Simulation summary

Task: estimate the HSE06 result for a Ni interstitial in h-BN.
Answer: shortest Ni–N bond length, q = +2 2.18 angstrom, shortest Ni–N bond length, q = +1 2.20 angstrom, shortest Ni–N bond length, q = 0 1.93 angstrom and shortest Ni–B bond length, q = -2 2.02 angstrom

Task: estimate the r²SCAN result for Ni on Al's site in ScAl7N8 (Cm) (an ordered alloy, on the 2a site with 4 N neighbours at a mean 1.91 Å).
Answer: shortest Ni–N bond length, q = -1 2.00 angstrom, Δr(Ni) from the lattice site, q = -1 0.08 angstrom, shortest Ni–N bond length, q = -2 2.07 angstrom, Δr(Ni) from the lattice site, q = -2 0.16 angstrom, shortest Ni–N bond length, q = -3 1.96 angstrom and Δr(Ni) from the lattice site, q = -3 0.58 angstrom

Q: What does DD-RSH-CAM give for a Ni-on-Al substitution in wurtzite AlN (P63mc)?
A: The shortest Ni–N bond length, q = +1 is 1.88 angstrom, the Δr(Ni) from the lattice site, q = +1 is 0.09 angstrom, the shortest Ni–N bond length, q = 0 is 1.92 angstrom, the Δr(Ni) from the lattice site, q = 0 is 0.01 angstrom, the shortest Ni–N bond length, q = -1 is 2.03 angstrom and the Δr(Ni) from the lattice site, q = -1 is 0.03 angstrom.

Task: estimate the HSE06 result for a Ni-on-Al substitution in ordered In0.125Al0.875N (Cm) (chemically ordered alloy, 2a site, 4 N neighbors, mean bond length 1.91 Å).
Answer: shortest Ni–N bond length, q = -2 2.00 angstrom and Δr(Ni) from the lattice site, q = -2 0.36 angstrom

Task: estimate the HSE06 result for a Ni-on-Al substitution in Al3YN4 (Cm) (chemically ordered alloy, 2a site, 4 N neighbors, mean bond length 1.96 Å).
Answer: shortest Ni–N bond length, q = -1 2.02 angstrom, Δr(Ni) from the lattice site, q = -1 0.30 angstrom, shortest Ni–N bond length, q = -2 2.04 angstrom and Δr(Ni) from the lattice site, q = -2 0.62 angstrom